DFT results

monoclinic HfO2 (P21/c), epitaxially strained to the (111) plane of the polar phase at +3% biaxial strain, in its own lowest-energy orientation; HSE06 on r2SCAN+rVV10 geometries (remark: not checked against measurements); energy difference from the polar Pca2_1 film, E − E_film(Pca2_1): -43.6 meV per formula unit
Ge:Hf0.5Zr0.5O2 in the antipolar Pbca phase, 6.25 cation% Ge, -2% biaxial strain relative to the polar phase's (111) plane, lowest-energy orientation for this phase, one Hf15Zr15Ge2O64 SQS cell; GGA-PBEsol (remark: not checked against measurements); energy difference from the polar Pca2_1 film, E − E_film(Pca2_1): -10.9 meV per formula unit